DFT results

| crystal | symmetry | case | functional | remark | result |
|---|---|---|---|---|---|
| trigonal Co$_2$NiSi$_6$ | No. 164 | at 4 GPa | DFT (r2SCAN) | - | change in volume -1.975 % |
| Mg2TlGa | F-43m | - | DFT (r2SCAN) | - | formation energy 0.1 eV/atom |
| Sn5Si7 | Cm | +2% biaxial strain in the (001) plane, other dimensions held | DFT (PBEsol) | - | density of states within about 0.4 eV of the Fermi level 0.097 states/eV per atom; energy relative to the unstrained cell 9.474 meV/atom; mean in-plane stress, positive in tension 2.854 GPa |
| trigonal Ga$_2$CS | No. 156 | +2.4% biaxial strain in the (10-10) plane | DFT-LDA | - | energy relative to the unstrained cell 10.83 meV/atom; mean in-plane stress, positive in tension 4.453 GPa |
| cubic PbCaZrSnO$_6$ | No. 216 | - | PBE0@PBE | - | calculated band gap 5.4 eV |
| orthorhombic BaNiV$_2$O$_7$ | No. 59 | - | PBE+U | - | net magnetic moment 0.3 μB/atom |
| tetragonal CdTe | No. 119 | on the lattice of HgTe | DFT (PBE) | - | mean Fermi velocity 11.66 10⁵ m/s |
| RhCoAl2 | Fm-3m | - | SevenNet-0 (machine-learned potential) | - | volume 13 Å³/atom |
| orthorhombic ZrMoPd$_6$ | No. 25 | on the lattice of ZrMoNi6 | WC | - | calculated band gap 0.0 eV |
| Hf2VN3 | P-3m1 | - | LAK | doubtful: it includes the strain energy of another functional's geometry | formation energy -1.5 eV/atom |
| orthorhombic FeGeSi | No. 46 | +5.4% shear strain between [001] and [100] | DFT (PBEsol) | - | density of states within about 0.2 eV of the Fermi level 0.413 states/eV per atom; spin polarisation near the Fermi level -23.88 %; largest spin moment on one atom 1.269 μB |
| tetragonal FeNiN | No. 123 | +0.5% biaxial strain in the (001) plane | PET-OMat-S (machine-learned potential) | - | volume 10 Å³/atom |
| MoTe2 | - | sheet, +0.5% biaxial strain in its plane | Stillinger-Weber (force field) | - | energy relative to the unstrained cell 0.644 meV/atom; mean in-plane stress, positive in tension 0.536 N/m |
| hexagonal CoAg | No. 187 | - | DFT (PBEsol) | - | density 10.03 g/cm³; mean distance to the nearest neighbour 2.667 Å; lattice constant a 2.667 Å; lattice constant c 4.485 Å; mean distance from the Ag site to its 12 nearest neighbours 2.694 Å |
| orthorhombic Ba$_2$ZnGeO$_5$ | No. 25 | - | DFT (PBE) | - | calculated band gap 0.0 eV |
| Mg2VO4 | Fd-3m | - | MACE-MPA-0 (machine-learned potential) | - | shear modulus (Hill average) 74.23 GPa; Young's modulus (Hill average) 192.1 GPa; elastic constant C11 232.7 GPa; elastic constant C12 117.0 GPa; elastic constant C44 87.71 GPa |